Computed values

Si, S_Si–N_Si center, charge 0, spin 1/2, about C3v symmetry, nucleus: Si with 1 S at 2.31 Å and 3 Si at 2.33 to 2.35 Å, with the most spin, mean of 3 alike by r2SCAN on HSE06 geometries (remark: the cell is far too small for this state; sensitive to the k-mesh; the isotropic part lacks core polarization) -> ²⁹Si isotropic hyperfine coupling constant -21.2 MHz, anisotropic ²⁹Si hyperfine constant b (A∥ = a + 2b) -6.11 MHz
4H-SiC, Ti_Si–Cl_C center, 4H polytype, charge +1, spin 1, on the quasi-cubic site of C and the quasi-cubic site of Si, about Cs symmetry, nucleus: Si with 4 C at 1.87 to 1.90 Å, 4.8 Å from the atom with the most spin, mean of 2 alike by DD-PBE0 on HSE06 geometries (remark: the ground state is unsure; the isotropic part lacks core polarization) -> ²⁹Si isotropic hyperfine coupling constant -15.4 MHz, anisotropic ²⁹Si hyperfine constant b (A∥ = a + 2b) -0.77 MHz
beta-Si₃N₄, vanadium dopant on a Si site, charge -1, spin 1, about Cs symmetry, nucleus: Si with 4 N at 1.69 to 1.75 Å, 3.16 Å from the atom with the most spin, mean of 2 alike by DD-PBE0 on HSE06 geometries (remark: the isotropic part lacks core polarization) -> ²⁹Si isotropic hyperfine coupling constant -11.5 MHz, anisotropic ²⁹Si hyperfine constant b (A∥ = a + 2b) -0.88 MHz
zinc-blende SiGe (F-43m), Hg on Si's site, an ordered alloy, charge 0, spin 1, about C3v symmetry, nucleus: Si with 4 Ge at 2.37 to 2.40 Å, 4.78 Å from the atom with the most spin, mean of 3 alike by DD-PBE0 on HSE06 geometries (remark: the ground state is unsure; the isotropic part lacks core polarization) -> ²⁹Si isotropic hyperfine coupling constant -2.47 MHz, anisotropic ²⁹Si hyperfine constant b (A∥ = a + 2b) -1.16 MHz
sinoite (Si₂N₂O), O_N–B_Si center, charge -1, spin 1/2, about C1 symmetry, nucleus: Si with 1 O at 1.64 Å, 3 N at 1.71 to 1.78 Å and 1 B at 2.27 Å, 2.27 Å from the atom with the most spin by HSE (remark: this charge is never the stable one; the isotropic part lacks core polarization) -> ²⁹Si isotropic hyperfine coupling constant -4.59 MHz, anisotropic ²⁹Si hyperfine constant b (A∥ = a + 2b) -11.8 MHz
alpha-quartz SiO₂, Naᵢ–Ga_Si center, charge +1, spin 1/2, about C1 symmetry, nucleus: Si with 4 O at 1.60 to 1.62 Å, 3.68 Å from the atom with the most spin by r2SCAN on HSE06 geometries (remark: HSE06, which gave the structure, may spread the hole too far; the isotropic part lacks core polarization) -> ²⁹Si isotropic hyperfine coupling constant 5.97 MHz, anisotropic ²⁹Si hyperfine constant b (A∥ = a + 2b) -0.28 MHz
hafnon (HfSiO₄), Ge_Hf center, charge +1, spin 1/2, about C1 symmetry, nucleus: Si with 4 O at 1.57 to 1.67 Å, 1.67 Å from the atom with the most spin by PBEsol on HSE06 geometries (remark: the isotropic part lacks core polarization) -> ²⁹Si isotropic hyperfine coupling constant 21.7 MHz, anisotropic ²⁹Si hyperfine constant b (A∥ = a + 2b) -0.42 MHz